Simulation summary

MgTi2CSn (space group P4/mmm, No. 123) by LDA → electronic DOS in a window of about ±0.4 eV centered on the Fermi energy 0.755 states/eV per atom